First-principles data

| compound | space group | functional | high-frequency dielectric constant ε_∞ | lattice contribution to the permittivity ε_latt | n | refractive index anisotropy (Δn) | sub-gap reflectivity R | α_el [Å³ per formula unit] |
|---|---|---|---|---|---|---|---|---|
| MgHg3Te4 | Pmn21 | r²SCAN and r²SCAN+rVV10 | 9.78 | 6.15 | 3.13 | 0.029 | 0.266 | 49.0 |